{"compound": "F-43m 3C-SiC with Cd impurities filling 6.25% of the Si sites (N_Cd = 3.0×10²¹ cm⁻³)", "system": "periodic array of neutral dopants, at the undoped r2SCAN lattice, no spin-orbit coupling", "method": "HSE06 on r2SCAN geometries", "remark": "not checked against measurements; unreliable, as the coarse k-mesh may polarize the carriers falsely; its carriers are neither clearly free nor bound", "spin splitting of the conduction band edge (minority minus majority) [eV]": 0.054}